Computed values

## Ga$_7$AlAs$_8$ in No. 216, substitutional tungsten impurity at the aluminum site, an ordered alloy
r²SCAN results
distance from the W atom to its nearest neighbour, As (charge +1): 2.46 Å
displacement of the W atom from the lattice site (charge +1): 0.03 Å
distance from the W atom to its nearest neighbour, As (charge -1): 2.42 Å
displacement of the W atom from the lattice site (charge -1): 0.01 Å